First-principles data

asymmetric 61.9° grain boundary (1 -5 5)/(-7 -1 1) (Σ17) in fcc Au | PBEsol + Landauer transport (remark: the same calculation in r2SCAN missed its lab check) | resistance–area product (RA): 0.202 fΩ m² | electron reflection coefficient R (mean), (1 -5 5) side incidence: 15.9 % | electron reflection coefficient R (mean), (-7 -1 1) side incidence: 14.4 % | Landauer conductance per unit area: 0.7494 ×10¹⁵ S/m²